[r²SCAN+D4] orthorhombic indium vanadate: enthalpy of formation = -2.32 eV atom⁻¹
[r²SCAN0] CsTmZnTe3 (space group Cmcm): enthalpy of formation = -1.42 eV atom⁻¹